Computed values

Formula; System; Theory; Remark; Stable defect charge at EF − EV = 0, with EV that of a-In2O3 [e]; Most stable charge state when EF lies at the CBM of a-In2O3 [e]
Al_In with added H near the a-HfO2/a-In2O3 interface; 3.0 Å into the amorphous In2O3 from interface 1; TASK; "one site in one model; shallow levels aren't counted"; 3; 1